First-principles data

Task: estimate the r2SCAN+rVV10 result for SiH(NMe2)3 adsorbed on hydroxylated bixbyite In2O3(111), with 3.4 bridging OH per nm² (coverage 0.56 per nm², intact) (remark: not checked against measurements; at best metastable, as a reacted form is lower in r2SCAN+rVV10).
Answer: adsorption energy, negative when adsorption is favourable -1.22 eV

Q: What does r2SCAN+rVV10 in VASP give for Ta(NtBu)(NEt2)3 adsorbed on a free monolayer of h-BN (coverage 0.74 per nm², intact) (remark: not checked against measurements)?
A: The adsorption energy, negative when adsorption is favourable is -0.98 eV.

Task: estimate the RPBE//rev-vdW-DF2 result for O3 adsorbed on Ir(111) precovered with 1.9 hfac per nm² (1.61 nm² cell, hfac: hexafluoroacetylacetonate) (remark: the same calculation in rev-vdW-DF2 missed its lab check on clean surfaces; the layer rearranges into a higher form than its reference, and a lower one may exist; an adsorbed state may be short-lived; it may split as it lands).
Answer: surface binding energy of the adsorbate, E_b (negative if bound) -1.08 eV

Q: What does optB88-vdW//rev-vdW-DF2 give for Al(N(CH3)2)3 adsorbed on Al-terminated RuAl(100) precovered with 1.9 chd per nm² (1.61 nm² cell, chd: 1,3-cyclohexadiene) (remark: the same calculation in rev-vdW-DF2 missed its lab check on clean surfaces)?
A: The surface binding energy of the adsorbate, E_b (negative if bound) is -1.59 eV and the ΔΔE_ads vs. clean surface (positive = weaker binding) is 1.47 eV.

Q: What does rev-vdW-DF2 give for GaEt3 adsorbed on θ-TaN(0001), with a full layer of NH in the places of the next N (coverage 1.12 × 10¹⁴ cm⁻², molecular state) (remark: not checked against measurements; an idealized termination)?
A: The adsorption energy, negative when adsorption is favourable is -0.74 eV.

Q: What does r2SCAN+rVV10//rev-vdW-DF2 give for I on TaSi2(10-12), Si-terminated and precovered with 11.8 Si adatoms/nm² (slab area 1.53 × 10⁻¹⁴ cm² per cell) (remark: the same calculation in rev-vdW-DF2 missed its lab check on clean surfaces)?
A: The surface binding energy of the adsorbate, E_b (negative if bound) is -2.71 eV.

Q: What does r2SCAN+rVV10//rev-vdW-DF2 give for Si3H8 adsorbed on Si-terminated PtSi(011) (axes b < a < c) precovered with 4.4 PF3 per nm² (1.58 nm² cell) (remark: the same calculation in rev-vdW-DF2 missed its lab check on clean surfaces; the layer has a lower arrangement that the search missed; the search may have missed a lower arrangement of the layer)?
A: The surface binding energy of the adsorbate, E_b (negative if bound) is -0.47 eV and the ΔΔE_ads vs. clean surface (positive = weaker binding) is 0.04 eV.

Q: What does rev-vdW-DF2//r2SCAN+rVV10 give for atomic N adsorbed on amorphous Si3N4 with 4.3 F and 4.3 NH per nm² (adsorbate density 0.86 nm^-2) (remark: not checked against measurements; one small patch, and a learned potential made the glass; the surface is metastable, as it has a lower form; a bond of the surface opens)?
A: The adsorption energy, negative when adsorption is favourable is -3.21 eV and the adsorption energy using one-half the total energy of free N2 as the zero is 1.95 eV.

Q: What does r2SCAN+rVV10//rev-vdW-DF2 give for Mo(CH2CHCH2)Cp(CO)2 adsorbed on Mo(110) precovered with 9.1 CO per nm² (slab area 1.75 × 10⁻¹⁴ cm² per cell) (remark: the same calculation in rev-vdW-DF2 missed its lab check on clean surfaces)?
A: The surface binding energy of the adsorbate, E_b (negative if bound) is -3.39 eV.

Q: What does optB88-vdW//rev-vdW-DF2 give for Al3Sc(111) (Al/Sc-terminated, 3.4 N(CH3)2 per nm² precoverage) with adsorbed AlH3(N(CH3)3) (slab area 1.16 × 10⁻¹⁴ cm² per cell) (remark: the same calculation in rev-vdW-DF2 missed its lab check on clean surfaces; the layer rearranges into a higher form than its reference, and a lower one may exist; an adsorbed state may be short-lived)?
A: The surface binding energy of the adsorbate, E_b (negative if bound) is -0.57 eV.

Q: What does rev-vdW-DF2 give for HCHO* on Si/Ti-terminated Ti5Si3(0001) (remark: this method missed its lab check; the program warned about an electronic state)?
A: The surface binding energy of the adsorbate, E_b (negative if bound) is -3.16 eV and the formation energy taking CH4(g), H2O(g) and H2(g) as reference states is -0.83 eV.

Q: What does RPBE-D3//r2SCAN+rVV10 give for CO2 adsorbed on amorphous HfO2 with 6.7 F per nm² (coverage 0.84 × 10¹⁴ cm⁻², molecular state) (remark: not checked against measurements; one small patch, and a learned potential made the glass; the surface is metastable, as it has a lower form; a bond of the surface opens)?
A: The adsorption energy, negative when adsorption is favourable is -0.35 eV.

Q: What does RPBE-D3//r2SCAN+rVV10 give for SiMe3(NMe2) adsorbed on Si(111), with one F on each top Si atom (coverage 0.87 × 10¹⁴ cm⁻², molecular state) (remark: not checked against measurements; the gap nearly closes, so it's sensitive to the cell and method; an idealized termination)?
A: The adsorption energy, negative when adsorption is favourable is -0.37 eV.

Q: What does ωB97M-V//r2SCAN+rVV10 give for CH4 on GaN(0001) covered by Cl at three-quarters of a monolayer, counted per top Ga atom (coverage 0.95 × 10¹⁴ cm⁻², molecular state) (remark: not checked against measurements; the slab has an unscreened polarization field)?
A: The adsorption energy, negative when adsorption is favourable is -0.13 eV.

Q: What does r2SCAN+rVV10//rev-vdW-DF2 give for Ru(Me-amd)2(CO)2 adsorbed on Ru(0001) precovered with 3.8 NH per nm² (1.59 nm² cell, Me-amd: N,N'-dimethylacetamidinate) (remark: the same calculation in rev-vdW-DF2 missed its lab check on clean surfaces)?
A: The surface binding energy of the adsorbate, E_b (negative if bound) is -4.46 eV and the ΔΔE_ads vs. clean surface (positive = weaker binding) is 1.07 eV.

Task: estimate the optB88-vdW//rev-vdW-DF2 result for Co(CO)4 adsorbed on Co/Si-terminated CoSi(100) precovered with 12.8 H per nm² (1.17 nm² cell) (remark: the same calculation in rev-vdW-DF2 missed its lab check on clean surfaces; the layer rearranges into a higher form than its reference, and a lower one may exist; it may split as it lands).
Answer: surface binding energy of the adsorbate, E_b (negative if bound) -1.23 eV

Q: What does HSE06-D3//r2SCAN+rVV10 give for aniline adsorbed on Ge(111), with one Cl on each top Ge atom (coverage 0.80 × 10¹⁴ cm⁻², molecular state) (remark: not checked against measurements)?
A: The adsorption energy, negative when adsorption is favourable is -0.42 eV.

Q: What does r2SCAN+rVV10 give for aniline adsorbed on TiN(111), with a full layer of F in the places of the next N (coverage 1.08 per nm², intact) (remark: not checked against measurements; an idealized termination)?
A: The adsorption energy, negative when adsorption is favourable is -0.58 eV.

Task: estimate the r2SCAN+rVV10//rev-vdW-DF2 result for MoO2Br2 on Si-terminated tetragonal MoSi2(112) with 19.4 preadsorbed Mo atoms per nm² (slab area 1.24 × 10⁻¹⁴ cm² per cell) (remark: the same calculation in rev-vdW-DF2 missed its lab check on clean surfaces; the surface itself rearranges; an adsorbed state may be short-lived; it may split as it lands).
Answer: surface binding energy of the adsorbate, E_b (negative if bound) -8.42 eV

Q: What does rev-vdW-DF2 give for SiF3CH3* on Pt(111) (remark: this method missed its lab check)?
A: The surface binding energy of the adsorbate, E_b (negative if bound) is -0.31 eV and the ΔE_f [CH4(g)/SiH4(g)/HF(g)/H2(g) reference] is -4.17 eV.

Q: What does rev-vdW-DF2 give for WOF3 on Si-terminated tetragonal WSi2(112) with 12.9 preadsorbed O atoms per nm² (slab area 1.24 × 10⁻¹⁴ cm² per cell) (remark: this method missed its lab check on clean surfaces; the surface itself rearranges; the layer rearranges into a higher form than its reference, and a lower one may exist; may include a further rebuilding of the surface)?
A: The surface binding energy of the adsorbate, E_b (negative if bound) is -1.97 eV.

Q: What does rev-vdW-DF2 give for Ti(N(CH3)2)2Cl2 adsorbed on Al-terminated Al3Ti(110) precovered with 17.1 Al per nm² (slab area 1.4 × 10⁻¹⁴ cm² per cell) (remark: this method missed its lab check on clean surfaces)?
A: The surface binding energy of the adsorbate, E_b (negative if bound) is -0.82 eV and the ΔΔE_ads vs. clean surface (positive = weaker binding) is 1.36 eV.

Q: What does rev-vdW-DF2 give for Al(C2H5)I2 on the Al-terminated (110) surface of D0₂₃ ZrAl3 (remark: this method missed its lab check; some starts fell apart, so it may be short-lived)?
A: The surface binding energy of the adsorbate, E_b (negative if bound) is -2.20 eV and the formation energy relative to Al(s), CH4(g), HI(g) and H2(g) is -2.73 eV.

Q: What does rev-vdW-DF2 give for atomic Cl adsorbed on Ni/Si-terminated NiSi(111) precovered with 0.6 iPr-dad per nm² (1.54 nm² cell, iPr-dad: 1,4-diisopropyl-1,4-diazabutadiene) (remark: this method missed its lab check on clean surfaces)?
A: The surface binding energy of the adsorbate, E_b (negative if bound) is -3.90 eV.